According to r2SCAN+D3(BJ), Lu2CCl2 in R-3m (-1% uniaxial deformation along [1-100]) (remark: doubtful) has a CBM effective mass of 0.49 mₑ.
According to DFT (r2SCAN), SnGe3Se3Te in Pm (-1.2% (001) biaxial strain) has a CBM effective mass of 0.23 mₑ.
According to rev-vdW-DF2, CuS2TaO7 in Cmcm (remark: doubtful) has a CBM effective mass of 1.89 mₑ.
At the hybrid DFT (HSE06) level, EuLiTeF in P4/nmm shows a CBM effective mass of 0.37 mₑ.
At the DFT (r2SCAN) level, Li4Sr4As3P in Pm shows a CBM effective mass of 0.48 mₑ.
At the DFT (r2SCAN) level, BaSrGeAs2 in P21 (+1.5% biaxial (001) strain at constant perpendicular cell length) shows a CBM effective mass of 0.54 mₑ.
According to mTASK, Cs2YbBrCl3 in Cmme (remark: doubtful) has a CBM effective mass of 0.63 mₑ.
According to hybrid DFT (HSE06), PbS in Cmcm has a CBM effective mass of 0.24 mₑ. As measured, PbS (halite, Fm-3m) has an electron mass of 0.16 m_e.
At the LAK level, YScGaN3 in Imm2 (5 GPa) shows a CBM effective mass of 0.41 mₑ.
At the mTASK level, GaI2 in Cm shows a CBM effective mass of 1.36 mₑ.
At the DFT-PBEsol level, AlAsO4 in Cmcm shows a CBM effective mass of 0.39 mₑ.
According to SCAN, MgTiS3 in C2/c (remark: doubtful) has a CBM effective mass of 2.05 mₑ.
At the DFT (r2SCAN) level, KSeO4 in P-1 shows a CBM effective mass of 1.62 mₑ.
At the DFT (r2SCAN) level, Zr4Fe2Pt2SbAs3 in C2 (-4.5% biaxial (100) strain at constant perpendicular cell length) shows a CBM effective mass of 0.49 mₑ.
According to DFT-PBEsol, Pb4ZnS5 in I4 has a CBM effective mass of 0.24 mₑ.
According to DFT (r2SCAN), NaLiGeTeO6 in R3 (+1% biaxial strain in the (0001) plane) has a CBM effective mass of 0.49 mₑ.